First-principles data

DFT (r2SCAN) predicts that Ti3Rh (Immm, #71) has a wavelength (dip in reflectance) of 400 nm and a reflectance (dip in reflectance) of 47 %.
DFT (r2SCAN) predicts that ordered Sr0.5Ca0.5Ni4Sn2 (I422, #97) has a wavelength (dip in reflectance) of 460 nm and a reflectance (dip in reflectance) of 37 %.
DFT (r2SCAN) gives ScZnGa (P-6m2, #187) a wavelength (dip in reflectance) of 440 nm and a reflectance (dip in reflectance) of 42 %.
DFT (r2SCAN) gives Sr2Zn3Al (Cm, #8) a wavelength (dip in reflectance) of 420 nm and a reflectance (dip in reflectance) of 51 %.
DFT (r2SCAN) gives Mg2Zn3Ga2 (C2/m) a wavelength (dip in reflectance) of 650 nm and a reflectance (dip in reflectance) of 67 %.
DFT (r2SCAN) gives Y6InAl5 (Immm, #71) a wavelength (dip in reflectance) of 470 nm and a reflectance (dip in reflectance) of 58 %.
DFT (r2SCAN) predicts that Hf2Pd3Hg (P4mm) has a wavelength (dip in reflectance) of 630 nm and a reflectance (dip in reflectance) of 41 %.
DFT (r2SCAN) predicts that Ba4MgAg (P4/mmm, #123) has a wavelength (dip in reflectance) of 510 nm and a reflectance (dip in reflectance) of 38 %.
DFT (r2SCAN) predicts that Y2Pt9Bi (P4/mmm, #123) has a wavelength (dip in reflectance) of 540 nm and a reflectance (dip in reflectance) of 53 %.
DFT (r2SCAN) predicts that NbPdP (Pnma) has a wavelength (dip in reflectance) of 460 nm and a reflectance (dip in reflectance) of 44 %.
DFT (r2SCAN) gives Sc2WRh5B2 (P4/mbm) a wavelength (dip in reflectance) of 570 nm and a reflectance (dip in reflectance) of 44 %.
DFT (r2SCAN) gives CaRu4As12 (Im-3, #204) a wavelength (dip in reflectance) of 480 nm and a reflectance (dip in reflectance) of 45 %.